Simulation summary

MgB2ZrO6 (R-3) by MACE-MPA-0 (machine-learned potential) => shear modulus (VRH average) 72.44 GPa, Young's modulus E in the Hill approximation 183.5 GPa, elastic stiffness c11 288.5 GPa, elastic stiffness c12 95.28 GPa, elastic stiffness c13 70.54 GPa, elastic stiffness c33 173.2 GPa